Crystal	Symmetry	Theory	Unscreened plasma energy of the conduction electrons [eV]	Lowest bare plasma energy over all polarisations [eV]	Lowest volume plasmon energy Ep [eV]	αs (opaque sample) [%]	Daylight transmittance of a 10 nm film [%]	Energy width ΔE of the hyperbolic window [eV]
ZrRhAu	I4mm, no. 107	r²SCAN	3.32	2.73	11.52	51	28	0.00